Computed values

Within r2SCAN+rVV10, indium(II) sulfide [R-3m, no. 166] is found to have a maximum phonon frequency of 324 cm-1, a zone-center wavenumber ν<sub>LO</sub> of the highest longitudinal mode of 316 cm-1, an average phonon frequency ⟨ω⟩ of 182 cm-1, a Θ<sub>D</sub> from the first moment of the phonon DOS of 350 K, a largest gap in the phonon spectrum of 88 cm-1 and a ZPE of 33.9 meV/atom.
Within DFT (r2SCAN), barium bromate [C2/c, no. 15] is found to have a maximum phonon frequency of 849 cm-1, a zone-center wavenumber ν<sub>LO</sub> of the highest longitudinal mode of 849 cm-1, an average phonon frequency ⟨ω⟩ of 332 cm-1, a Θ<sub>D</sub> from the first moment of the phonon DOS of 637 K, a largest gap in the phonon spectrum of 292 cm-1 and a ZPE of 61.7 meV/atom.
Within r2SCAN+rVV10, OP<sub>3</sub>Sr<sub>3</sub>Ta [Pnma, no. 62] is found to have a maximum phonon frequency of 696 cm-1, a zone-center wavenumber ν<sub>LO</sub> of the highest longitudinal mode of 696 cm-1, an average phonon frequency ⟨ω⟩ of 212 cm-1, a Θ<sub>D</sub> from the first moment of the phonon DOS of 406 K, a largest gap in the phonon spectrum of 237 cm-1 and a ZPE of 39.4 meV/atom.
AlNOZn [Pmc2<sub>1</sub>, no. 26] was studied in DFT (r2SCAN), where its maximum phonon frequency equals 904 cm-1, its zone-center wavenumber ν<sub>LO</sub> of the highest longitudinal mode equals 904 cm-1, its average phonon frequency ⟨ω⟩ equals 426 cm-1, its Θ<sub>D</sub> from the first moment of the phonon DOS equals 816 K, its largest gap in the phonon spectrum equals 9 cm-1 and its ZPE equals 79.1 meV/atom.
Within DFT (r2SCAN), BMnOP [Pmc2<sub>1</sub>, no. 26] (remark: has imaginary modes; may be too low, without LO-TO splitting) is found to have a maximum phonon frequency of 986 cm-1.
GaO<sub>6</sub>RhZn<sub>3</sub> [R3m, no. 160] was studied in DFT (r2SCAN), where its maximum phonon frequency equals 718 cm-1, its zone-center wavenumber ν<sub>LO</sub> of the highest longitudinal mode equals 673 cm-1, its average phonon frequency ⟨ω⟩ equals 359 cm-1, its Θ<sub>D</sub> from the first moment of the phonon DOS equals 688 K, its largest gap in the phonon spectrum equals 0 cm-1 and its ZPE equals 66.7 meV/atom.
anhydrous lithium hydroxide [P4/nmm, no. 129] was studied in r2SCAN+rVV10, where its maximum phonon frequency equals 3840 cm-1, its zone-center wavenumber ν<sub>LO</sub> of the highest longitudinal mode equals 3840 cm-1, its average phonon frequency ⟨ω⟩ equals 792 cm-1, its Θ<sub>D</sub> from the first moment of the phonon DOS equals 1519 K, its largest gap in the phonon spectrum equals 3028 cm-1 and its ZPE equals 147.2 meV/atom.
Within r2SCAN+U, CoCuF<sub>6</sub>Mg [C2/c, no. 15] is found to have a maximum phonon frequency of 580 cm-1, a zone-center wavenumber ν<sub>LO</sub> of the highest longitudinal mode of 580 cm-1, an average phonon frequency ⟨ω⟩ of 286 cm-1, a Θ<sub>D</sub> from the first moment of the phonon DOS of 549 K, a largest gap in the phonon spectrum of 0 cm-1 and a ZPE of 53.2 meV/atom.
Within r2SCAN+rVV10, gadolinium oxide bromide [P4/nmm, no. 129] is found to have a maximum phonon frequency of 597 cm-1, a zone-center wavenumber ν<sub>LO</sub> of the highest longitudinal mode of 565 cm-1, an average phonon frequency ⟨ω⟩ of 225 cm-1, a Θ<sub>D</sub> from the first moment of the phonon DOS of 431 K, a largest gap in the phonon spectrum of 128 cm-1 and a ZPE of 41.8 meV/atom.
Within DFT (r2SCAN), LuAu2 [I4/mmm] is found to have a maximum phonon frequency of 148 cm-1, an average phonon frequency ⟨ω⟩ of 90 cm-1, a Θ<sub>D</sub> from the first moment of the phonon DOS of 173 K, a largest gap in the phonon spectrum of 0 cm-1, a ZPE of 16.8 meV/atom and a specific heat capacity at constant volume c<sub>V</sub> (T = 298 K) of 0.129 kJ/(kg K).
Cs<sub>2</sub>F<sub>7</sub>Pa [C2/c, no. 15] was studied in DFT (r2SCAN), where its maximum phonon frequency equals 540 cm-1, its average phonon frequency ⟨ω⟩ equals 207 cm-1, its Θ<sub>D</sub> from the first moment of the phonon DOS equals 398 K, its largest gap in the phonon spectrum equals 22 cm-1, its ZPE equals 38.5 meV/atom and its specific heat capacity at constant volume c<sub>V</sub> (T = 298 K) equals 0.355 kJ/(kg K).
BiNi<sub>2</sub>Y<sub>5</sub> [I4/mcm, no. 140] was studied in DFT (r2SCAN), where its maximum phonon frequency equals 170 cm-1, its average phonon frequency ⟨ω⟩ equals 109 cm-1, its Θ<sub>D</sub> from the first moment of the phonon DOS equals 209 K, its largest gap in the phonon spectrum equals 0 cm-1, its ZPE equals 20.3 meV/atom and its specific heat capacity at constant volume c<sub>V</sub> (T = 298 K) equals 0.252 kJ/(kg K).
Ba<sub>2</sub>MgO<sub>6</sub>Se [Fm-3m, no. 225] was studied in DFT (r2SCAN), where its maximum phonon frequency equals 669 cm-1, its average phonon frequency ⟨ω⟩ equals 326 cm-1, its Θ<sub>D</sub> from the first moment of the phonon DOS equals 626 K, its largest gap in the phonon spectrum equals 51 cm-1, its ZPE equals 60.7 meV/atom and its specific heat capacity at constant volume c<sub>V</sub> (T = 298 K) equals 0.419 kJ/(kg K).
Within r2SCAN+rVV10, C10H12Br2CuN4O2 [P-1] is found to have a maximum phonon frequency of 3218 cm-1, a zone-center wavenumber ν<sub>LO</sub> of the highest longitudinal mode of 3218 cm-1, an average phonon frequency ⟨ω⟩ of 1062 cm-1, a Θ<sub>D</sub> from the first moment of the phonon DOS of 2037 K, a largest gap in the phonon spectrum of 1412 cm-1 and a ZPE of 197.4 meV/atom.
F<sub>6</sub>IrMg [R-3, no. 148] was studied in DFT (r2SCAN), where its maximum phonon frequency equals 664 cm-1, its zone-center wavenumber ν<sub>LO</sub> of the highest longitudinal mode equals 664 cm-1, its average phonon frequency ⟨ω⟩ equals 303 cm-1, its Θ<sub>D</sub> from the first moment of the phonon DOS equals 581 K, its largest gap in the phonon spectrum equals 21 cm-1 and its ZPE equals 56.3 meV/atom.
ErNaCs2F6 double perovskite was studied in DFT (r2SCAN), where its maximum phonon frequency equals 482 cm-1, its average phonon frequency ⟨ω⟩ equals 185 cm-1, its Θ<sub>D</sub> from the first moment of the phonon DOS equals 356 K, its largest gap in the phonon spectrum equals 107 cm-1, its ZPE equals 34.5 meV/atom and its specific heat capacity at constant volume c<sub>V</sub> (T = 298 K) equals 0.401 kJ/(kg K).
Sr2CuO2Br2 [I4/mmm] was studied in r2SCAN+rVV10, where its maximum phonon frequency equals 539 cm-1, its zone-center wavenumber ν<sub>LO</sub> of the highest longitudinal mode equals 538 cm-1, its average phonon frequency ⟨ω⟩ equals 200 cm-1, its Θ<sub>D</sub> from the first moment of the phonon DOS equals 384 K, its largest gap in the phonon spectrum equals 0 cm-1 and its ZPE equals 37.2 meV/atom.
TlDySe2 [R-3m] was studied in r2SCAN+rVV10, where its maximum phonon frequency equals 200 cm-1, its zone-center wavenumber ν<sub>LO</sub> of the highest longitudinal mode equals 200 cm-1, its average phonon frequency ⟨ω⟩ equals 102 cm-1, its Θ<sub>D</sub> from the first moment of the phonon DOS equals 196 K, its largest gap in the phonon spectrum equals 6 cm-1 and its ZPE equals 19.0 meV/atom.
Ge<sub>2</sub>Na<sub>4</sub>PbS<sub>6</sub> [C2, no. 5] was studied in DFT (r2SCAN), where its maximum phonon frequency equals 414 cm-1, its zone-center wavenumber ν<sub>LO</sub> of the highest longitudinal mode equals 414 cm-1, its average phonon frequency ⟨ω⟩ equals 177 cm-1, its Θ<sub>D</sub> from the first moment of the phonon DOS equals 340 K, its largest gap in the phonon spectrum equals 58 cm-1 and its ZPE equals 32.9 meV/atom.
Within DFT (r2SCAN), SrTaF7 [P21/m] is found to have a maximum phonon frequency of 664 cm-1, a zone-center wavenumber ν<sub>LO</sub> of the highest longitudinal mode of 664 cm-1, an average phonon frequency ⟨ω⟩ of 288 cm-1, a Θ<sub>D</sub> from the first moment of the phonon DOS of 553 K, a largest gap in the phonon spectrum of 43 cm-1 and a ZPE of 53.6 meV/atom.
Within DFT (r2SCAN), NiAs-type titanium monosulphide is found to have a maximum phonon frequency of 381 cm-1, an average phonon frequency ⟨ω⟩ of 259 cm-1, a Θ<sub>D</sub> from the first moment of the phonon DOS of 498 K, a largest gap in the phonon spectrum of 0 cm-1, a ZPE of 48.3 meV/atom and a specific heat capacity at constant volume c<sub>V</sub> (T = 298 K) of 0.544 kJ/(kg K).
Within r2SCAN+rVV10, Ba<sub>2</sub>GaMnSe<sub>5</sub> [Cmc2<sub>1</sub>, no. 36] (remark: has imaginary modes; may be too low, without LO-TO splitting) is found to have a maximum phonon frequency of 284 cm-1.
CdK<sub>6</sub>Te<sub>4</sub> [P6<sub>3</sub>mc, no. 186] was studied in r2SCAN+rVV10, where its maximum phonon frequency equals 166 cm-1, its zone-center wavenumber ν<sub>LO</sub> of the highest longitudinal mode equals 166 cm-1, its average phonon frequency ⟨ω⟩ equals 93 cm-1, its Θ<sub>D</sub> from the first moment of the phonon DOS equals 178 K, its largest gap in the phonon spectrum equals 0 cm-1 and its ZPE equals 17.2 meV/atom.
Within DFT (r2SCAN), Cu<sub>3</sub>O<sub>12</sub>Ru<sub>4</sub>Sr [Im-3, no. 204] (remark: may be too low, without LO-TO splitting) is found to have a maximum phonon frequency of 615 cm-1.
F<sub>6</sub>GaInV [P312, no. 149] was studied in r2SCAN+U, where its maximum phonon frequency equals 514 cm-1, its zone-center wavenumber ν<sub>LO</sub> of the highest longitudinal mode equals 513 cm-1, its average phonon frequency ⟨ω⟩ equals 257 cm-1, its Θ<sub>D</sub> from the first moment of the phonon DOS equals 494 K, its largest gap in the phonon spectrum equals 42 cm-1 and its ZPE equals 47.9 meV/atom.
Within r2SCAN+rVV10, ordered MgTe<sub>0.25</sub>Se<sub>0.75</sub> [R3m, no. 160] is found to have a maximum phonon frequency of 339 cm-1, a zone-center wavenumber ν<sub>LO</sub> of the highest longitudinal mode of 339 cm-1, an average phonon frequency ⟨ω⟩ of 184 cm-1, a Θ<sub>D</sub> from the first moment of the phonon DOS of 352 K, a largest gap in the phonon spectrum of 81 cm-1 and a ZPE of 34.2 meV/atom.
AgCl<sub>2</sub>Cs [P4/nmm, no. 129] was studied in r2SCAN+rVV10, where its maximum phonon frequency equals 242 cm-1, its zone-center wavenumber ν<sub>LO</sub> of the highest longitudinal mode equals 242 cm-1, its average phonon frequency ⟨ω⟩ equals 99 cm-1, its Θ<sub>D</sub> from the first moment of the phonon DOS equals 190 K, its largest gap in the phonon spectrum equals 0 cm-1 and its ZPE equals 18.4 meV/atom.
half-Heusler TbNiSb [F-43m] was studied in DFT (r2SCAN), where its maximum phonon frequency equals 187 cm-1, its zone-center wavenumber ν<sub>LO</sub> of the highest longitudinal mode equals 186 cm-1, its average phonon frequency ⟨ω⟩ equals 138 cm-1, its Θ<sub>D</sub> from the first moment of the phonon DOS equals 264 K, its largest gap in the phonon spectrum equals 0 cm-1 and its ZPE equals 25.6 meV/atom.
rhombohedral perovskite CuLaO<sub>3</sub> was studied in DFT (r2SCAN), where its maximum phonon frequency equals 606 cm-1, its average phonon frequency ⟨ω⟩ equals 301 cm-1, its Θ<sub>D</sub> from the first moment of the phonon DOS equals 578 K, its largest gap in the phonon spectrum equals 0 cm-1, its ZPE equals 56.0 meV/atom and its specific heat capacity at constant volume c<sub>V</sub> (T = 298 K) equals 0.409 kJ/(kg K).
Within DFT (r2SCAN), marcasite iron ditelluride is found to have a maximum phonon frequency of 307 cm-1, a zone-center wavenumber ν<sub>LO</sub> of the highest longitudinal mode of 307 cm-1, an average phonon frequency ⟨ω⟩ of 176 cm-1, a Θ<sub>D</sub> from the first moment of the phonon DOS of 338 K, a largest gap in the phonon spectrum of 32 cm-1 and a ZPE of 32.8 meV/atom.
Within DFT (r2SCAN), VIr3 [Pm-3m] is found to have a maximum phonon frequency of 286 cm-1, an average phonon frequency ⟨ω⟩ of 161 cm-1, a Θ<sub>D</sub> from the first moment of the phonon DOS of 309 K, a largest gap in the phonon spectrum of 0 cm-1, a ZPE of 29.9 meV/atom and a specific heat capacity at constant volume c<sub>V</sub> (T = 298 K) of 0.151 kJ/(kg K).
Within DFT (r2SCAN), Ag3PO4 [R3c] is found to have a maximum phonon frequency of 1030 cm-1, a zone-center wavenumber ν<sub>LO</sub> of the highest longitudinal mode of 1030 cm-1, an average phonon frequency ⟨ω⟩ of 338 cm-1, a Θ<sub>D</sub> from the first moment of the phonon DOS of 648 K, a largest gap in the phonon spectrum of 313 cm-1 and a ZPE of 62.8 meV/atom.